O atom elimination from PtOF2 upon gas-phase electron capture to leave the PtF2⁻ anion by CCSD(T)//ωB97X-D3(BJ) (remark: not checked against measurements) → thermochemical threshold energy at 0 K -0.79 eV
vacuum-separated Hf0.5Zr0.5O2 (100) slab containing 12 cation layers and constructed from the monoclinic structure (space group P21/c), clean surfaces, Hf and Zr occupying alternate lattice planes by one-shot HSE06 on r2SCAN+rVV10 orbitals and geometries (remark: this method missed its lab check; the k-mesh can miss a band edge) → ionisation energy (from the bulk band edge, mean of both faces) 8.54 eV
the gas-phase dissociation GaH(OEt) → Ga(OEt) + H by B2GP-PLYP-D3(BJ)//ωB97X-D3(BJ) (remark: not checked against measurements) → bond dissociation energy at 0 K 0.99 eV
a-InGaZnO4 at a low density of 5.53 g/cm³, O atom (bonded to 1 In and 2 Ga; 3.61 Å from the defect) at interstitial H (charge -1; as a hydroxyl; nearest metals Ga at 2.4 Å, In at 2.8 Å, In at 2.8 Å, Ga at 2.9 Å and Zn at 2.9 Å) by r²SCAN (remark: such values missed their lab check; a learned potential made the glass; it may ionize in a larger cell; metals trap two of the electrons, and in HSE06 such forms are almost never as stable as charge +1; includes a lasting rearrangement of the glass; the sign means little, as η is near 1) → quadrupole coupling C_Q of ¹⁷O -4.99 MHz, field-gradient asymmetry η 0.97